{"formula": "monoclinic Cu₂HgBeO₅", "sg": "P2₁/m, no. 11", "xc": "r2SCAN+rVV10", "mean atomic volume [Å³ per atom]": 11.1}
{"formula": "triclinic Sr₃Cu₂Tc₃O₁₀", "sg": "P1̄, no. 2", "xc": "r2SCAN+U", "mean atomic volume [Å³ per atom]": 12.4}
{"formula": "monoclinic LiFeGa₄O₈", "sg": "P2/m, no. 10", "xc": "r2SCAN+U", "mean atomic volume [Å³ per atom]": 10.2}
{"formula": "orthorhombic trigermanium tetranitride (Ge₃N₄)", "sg": "Imma, no. 74", "xc": "r²SCAN", "mean atomic volume [Å³ per atom]": 10.0}